Calculated properties

* Y-Pt-Ga compound YPt4Ga6 (P-6m2): r²SCAN, with independent particles extinction coefficient k of the film at 365 nm 2.36, n_film(365 nm) 2.14
* ZnGaAsS (R3m): r²SCAN with the gap of HSE06, with independent particles extinction coefficient k of the film at 365 nm 0.76, n_film(365 nm) 3.31
* potassium barium bismuth oxide (KBa3Bi4O12) (Pmm2): r²SCAN, with independent particles extinction coefficient k of the film at 365 nm 0.52, n_film(365 nm) 1.92
* yttrium bismuth oxide (Y2BiO2) (I4/mmm): r²SCAN, with independent particles extinction coefficient k of the film at 365 nm 0.82, n_film(365 nm) 2.83
* gadolinium iron germanide (GdFe2Ge2) (I4/mmm): r²SCAN, with independent particles extinction coefficient k of the film at 365 nm 1.95, n_film(365 nm) 2.70
* V2O3 (divanadium trioxide) (Ibca): r²SCAN+U with the gap of HSE06, with independent particles extinction coefficient k of the film at 365 nm 0.33, n_film(365 nm) 2.31
* Zr-Ru-Ga compound Zr2Ru3Ga9 (Cmcm): r²SCAN, with independent particles extinction coefficient k of the film at 365 nm 2.53, n_film(365 nm) 3.12
* Mg-Zr compound Mg3Zr5 (Amm2): r²SCAN, with independent particles extinction coefficient k of the film at 365 nm 3.02, n_film(365 nm) 1.69
* Sc4SbS3 (P63/mmc): r²SCAN, with independent particles extinction coefficient k of the film at 365 nm 1.23, n_film(365 nm) 1.90
* FeTiO3 (iron titanium trioxide) (Cc): r²SCAN+U with the gap of HSE06, with independent particles extinction coefficient k of the film at 365 nm 0.21, n_film(365 nm) 2.62
* thallium iron bromide (TlFeBr3) (Pnma): r²SCAN with the gap of HSE06, with independent particles extinction coefficient k of the film at 365 nm 0.00, n_film(365 nm) 2.20
* Cu-Sn compound Cu23Sn6 (Fm-3m): r²SCAN, with independent particles extinction coefficient k of the film at 365 nm 2.92, n_film(365 nm) 1.83
* calcium indium oxide (CaIn5O8) (F-43m): r²SCAN, with independent particles extinction coefficient k of the film at 365 nm 0.09, n_film(365 nm) 1.90
* TiGeSi (Fdd2): r²SCAN, with independent particles extinction coefficient k of the film at 365 nm 2.82, n_film(365 nm) 3.48
* calcium vanadium oxide (CaVO2) (R-3m): r²SCAN+U with the gap of HSE06, with independent particles extinction coefficient k of the film at 365 nm 0.03, n_film(365 nm) 2.48
* titanium aluminum carbide (Ti4AlC3) (P63/mmc): r²SCAN, with independent particles extinction coefficient k of the film at 365 nm 2.53, n_film(365 nm) 2.74
* ZrGe2 (Cmcm): r²SCAN, with independent particles extinction coefficient k of the film at 365 nm 3.07, n_film(365 nm) 3.08
* yttrium ruthenium oxide (Y5Ru2O12) (C2/m): r²SCAN with the gap of HSE06, with independent particles extinction coefficient k of the film at 365 nm 0.20, n_film(365 nm) 2.45
* barium oxide (Ba2O) (P4/nmm): r²SCAN, with independent particles extinction coefficient k of the film at 365 nm 0.49, n_film(365 nm) 0.95
* Ho4AsS3 (Pm-3m): r²SCAN, with independent particles extinction coefficient k of the film at 365 nm 0.78, n_film(365 nm) 2.18
* Zr-Co-Ni compound Zr5Co4Ni (P4/mmm): r²SCAN, with independent particles extinction coefficient k of the film at 365 nm 2.55, n_film(365 nm) 3.12
* ordered Mg0.75Zn0.25Te (P-43m): r²SCAN+rVV10 with the gap of HSE06, with independent particles extinction coefficient k of the film at 365 nm 0.18, n_film(365 nm) 2.97
* Ta-Mn-Pd compound TaMn2Pd9 (I4/mmm): r²SCAN, with independent particles extinction coefficient k of the film at 365 nm 3.41, n_film(365 nm) 2.38
* Y-Mg-Zn compound Y3Mg2Zn9 (Immm): r²SCAN+rVV10, with independent particles extinction coefficient k of the film at 365 nm 2.57, n_film(365 nm) 1.96
* Pr-Mg-Zn compound Pr3Mg2Zn9 (Immm): r²SCAN+rVV10, with independent particles extinction coefficient k of the film at 365 nm 2.65, n_film(365 nm) 1.98
* VSb6O12 (R-3): r²SCAN, with independent particles extinction coefficient k of the film at 365 nm 0.56, n_film(365 nm) 2.54
* copper manganese vanadium oxide (CuMnVO4) (Cmcm): r²SCAN+U with the gap of HSE06, with independent particles extinction coefficient k of the film at 365 nm 0.75, n_film(365 nm) 2.69
* TaSbO4 (Pnna): r²SCAN with the gap of HSE06, with independent particles extinction coefficient k of the film at 365 nm 0.00, n_film(365 nm) 2.50
* palladium aluminum antimonide (Pd5AlSb) (P4/mmm): r²SCAN, with independent particles extinction coefficient k of the film at 365 nm 2.63, n_film(365 nm) 1.60
* scandium copper silicide (ScCu6Si2) (P4/mmm): r²SCAN, with independent particles extinction coefficient k of the film at 365 nm 2.77, n_film(365 nm) 2.02
* Rh7B3 (P63mc): r²SCAN, with independent particles extinction coefficient k of the film at 365 nm 2.71, n_film(365 nm) 2.14
* titanium tantalum nitride (TiTa3N4) (Pm-3m): r²SCAN, with independent particles extinction coefficient k of the film at 365 nm 2.04, n_film(365 nm) 0.53